Calculated properties

According to PBEsol, cubic Mg3ScAg4 intermetallic (space group Im-3m) (remark: doubtful: it includes the strain energy of another functional's geometry) has an enthalpy of mixing ΔH_mix from the Pm-3m end members ScAg and MgAg of 48.86 meV atom⁻¹.